Calculations on substitutional Tc on the Si site in 4H-SiC (4H polytype, charge 0, spin 1/2, on the quasi-cubic site of Si, about C1 symmetry, nucleus: Si with 4 C at 1.87 to 1.89 Å, 3.12 Å from the atom with the most spin) with PBEsol on HSE06 geometries (remark: the isotropic part lacks core polarization) yield a Fermi-contact hyperfine coupling a for silicon-29 of -37.8 MHz and an anisotropic part b of the silicon-29 hyperfine interaction (where A∥ = a + 2b) of -3.22 MHz.
With HISS, we obtain for V_O near the a-La₂O₃/a-SiO₂ interface (a-SiO₂ side, 1.6 Å from interface 1, site with 2 Si nearest neighbors, Fermi level at the valence band maximum of a-La₂O₃, O₂ molecule reference) (remark: one site in one model; not checked against measurements) a formation energy, charge state 0 of 5.95 eV.
Calculations on the breaking of the Si-N bond of Si(SiH₃)₂(NH₂)-NHSiH₃ by OH⁻ in water (silicon-rich nitride cluster model) (1 M etchant, 3 more waters treated explicitly, associative channel) with ωB97M-V/C-PCM//B3LYP-D4 (remark: this method missed its lab check; the change with temperature is unreliable; ωB97M-V's Si-N barriers are far below those from measured etch rates) yield a per-bond log10 TST rate (rate in s⁻¹) for 1 M etchant at T = 80 °C of 4.0.
With r²SCAN, we obtain for an In atom (bonded to 6 O; 3.90 Å from the defect) at interstitial H (charge -1; as H on metal; nearest metals Ga at 1.7 Å, In at 1.9 Å, Ga at 3.0 Å, In at 3.2 Å and In at 3.4 Å) in amorphous indium-gallium oxide (2:1 In:Ga) (remark: not checked against measurements; a learned potential made the glass; the structure isn't a minimum in HSE06; usually not the lowest form at this charge; without the cell's charged background, about 0.2 eV higher per unit of positive charge; with the core hole its sign may differ) an In 1s binding energy shift in the initial-state approximation, relative to the In mean in the pristine film of -0.28 eV and an initial-state In 1s core-level shift (CLS) from the same atom's binding energy in the pristine structure of -0.04 eV.
With LAK ΔSCF on r2SCAN geometries, we obtain for a Ga atom (with a share of the trapped electrons; neighbours O at 1.91, 1.92 and 1.93 Å; nearest metal Ga at 2.47 Å; 2.02 Å from the defect) at an O vacancy (charge 0; the missing O was bonded to 2 Ga and 1 Zn; nearest metals Ga at 0.9 Å, Ga at 2.0 Å, Zn at 2.2 Å, Zn at 2.9 Å and Ga at 3.2 Å) in amorphous InGaZnO_x (In/Ga/Zn molar ratio 2/3/1) (remark: not checked against measurements; a learned potential made the glass; includes a lasting rearrangement of the glass) a core-electron binding energy shift ΔCEBE of Ga 2p from the Ga mean in the defect-free film of -0.20 eV.
Calculations on the reaction RhCp(CO)2* → Rh(cyclo[CCHCHCHCH])(CO)2* + H* on Rh(100) with harmonic transition-state theory on RPBE//rev-vdW-DF2 (remark: an adsorbate's ring lies on the surface, and has nearly left its metal) yield a decadic logarithm of the forward rate coefficient in s⁻¹ at 200 °C of 10.3, a decadic logarithm of the forward rate coefficient in s⁻¹ at 300 °C of 10.8, a decadic logarithm of the forward rate coefficient in s⁻¹ at 400 °C of 11.2 and a log10(k_rev/s⁻¹) at 300 °C, per site at unit coverages of 3.8.
Calculations on 6-atom zinc cluster on the (111) surface of silver (most stable configuration found, no reaction with the surface) with RPBE (remark: the same calculation in r2SCAN+rVV10 missed its lab check) yield an E_b/n relative to isolated adatoms (positive = attractive) of 0.20 eV, a single-atom removal energy, referenced to an isolated adatom on the surface of 0.37 eV, a per-atom energy with the bulk metal as zero of 0.19 eV, an E_b = (E_slab + n E_atom − E_cluster/slab)/n of 0.55 eV, a binding energy relative to separate adsorbed clusters of 4 and 2 atoms (positive if bound) of 0.63 eV and a binding energy relative to separate adsorbed clusters of 3 and 3 atoms (positive if bound) of 0.45 eV.
Calculations on O_1 on Zn(0001) with PBEsol (remark: the same calculation in r2SCAN+rVV10 missed its lab check on barriers) yield a minimum activation energy for surface diffusion by hopping of 0.645 eV.